First-principles data

Calculations on a-InGaZnO₄ (cooled at 270 K/ps) with interstitial O with DD-PBE0 (remark: a learned potential made the glass; not checked against measurements; it may sooner change its charge at most sites; a lower hop is often missed) yield a standard deviation over sites of the lowest single-hop barrier (charge 0, the O-O bond passes to another pair of O) of 0.23 eV.